## C14H12F2N4O4 [No. 9]
r2SCAN+rVV10 shifted to the HSE06 gap results
long-wavelength refractive index: 1.72
ε_inf: 2.94
real part of the complex refractive index at 589 nm: 1.76
optical birefringence (λ → ∞): 0.237
589 nm birefringence: 0.264
reciprocal dispersive power: 24

## TbCuSnS3 [No. 11]
DFT-r2SCAN results
energy separation between the two highest valence bands: 0.06 eV

## LiTh2Si2 [No. 127]
DFT-r2SCAN results
average Bader volume per Li atom: 3.9 Å³
average Bader volume per Th atom: 29.2 Å³
average Bader volume per Si atom: 27.5 Å³

## Sr2RhPtZn [No. 44]
DFT-r2SCAN results
ε2^inter(3 eV): 9.2
ε2^inter(5 eV): 4.4

## CrPt8Ga2 [C2/m]
DFT-r2SCAN results
E_f: -0.38 eV atom⁻¹

## Ba2Ga3Al [No. 8]
DFT-r2SCAN results
real dielectric function ε1(633 nm): 6.1
Im(ε) at 633 nm: 31

## La2RhPd3In2 [P3m1]
DFT-r2SCAN results
electronic density of states at the Fermi level N(EF): 0.49 per eV per atom

## CaTi2Rh2 [No. 139]
DFT-r2SCAN results
average Bader volume per Ca atom: 14.0 Å³
average Bader volume per Ti atom: 11.9 Å³
average Bader volume per Rh atom: 29.3 Å³

## Ba2IrPtSn4 [Amm2]
DFT-r2SCAN results
ρλ product along the least favorable axis: 31.6 ×10⁻¹⁶ Ω m²

## ScRhPtIn [I-4m2]
DFT-r2SCAN results
shear elastic modulus: 73.6 GPa
elastic modulus (E): 192 GPa
negative ratio of transverse to axial strain: 0.30
calculated density: 11.3 g/cc
K: 164 GPa
universal anisotropy factor AU: 0.45

## YNi5Ge2 [No. 71]
DFT-r2SCAN results
reflectance at a wavelength of 450 nm: 51 %
reflectance at a wavelength of 550 nm: 56 %
reflectance at a wavelength of 633 nm: 61 %
reflectance at a wavelength of 650 nm: 63 %

## Ba3CeU2O9 [No. 156]
r2SCAN+U results
local magnetic moment on Ce: -0.92 μB

## Cs6H3ClF2 [No. 12]
r2SCAN+rVV10 results
Bader partial charge averaged over Cs sites: 0.82 e
Bader partial charge averaged over H sites: -0.76 e
Bader partial charge averaged over Cl sites: -0.84 e
Bader partial charge averaged over F sites: -0.89 e

## C14 HoOs2, 189Os Mössbauer resonance
DFT-r2SCAN results
mean isomer shift δ (vs. ¹⁸⁹Ir source): -1.41 mm/s

## Nb2Mn3Ga [No. 5]
DFT-r2SCAN results
E_f: -0.18 eV atom⁻¹

## Co2OF3 [No. 63]
r2SCAN+U shifted to the HSE06 gap results
long-wavelength refractive index: 1.96
ε_inf: 3.86
real part of the complex refractive index at 589 nm: 2.18
optical birefringence (λ → ∞): 0.702
589 nm birefringence: 1.093
direct absorption onset at α = 1 μm⁻¹: 2.57 eV